Simulation summary

crystal  functional  remark  log10 of the forward rate constant in s⁻¹ (200 °C)  log10 of the forward rate constant in s⁻¹ (300 °C)  log10 of the forward rate constant in s⁻¹ (400 °C)  log10 of the backward rate constant in s⁻¹ (300 °C, per site at unit coverages)
reaction Ti(N(CH3)2)(NH3)(Cp)* → Ti(N(CH3)2)(NH2)(Cp)* + H* on N/Ti-terminated TiN(100)  harmonic transition-state theory on r²SCAN+rVV10//rev-vdW-DF2  the same calculation in rev-vdW-DF2 missed its lab check on barriers  9.8  10.2  10.5  1.5
SiH₃SiH₂(ads) → SiH₃(ads) + SiH₂(ads) on Mo(111)  harmonic transition-state theory on r²SCAN+rVV10//rev-vdW-DF2  the same calculation in rev-vdW-DF2 missed its lab check on barriers  11.3  11.5  11.7  -7.5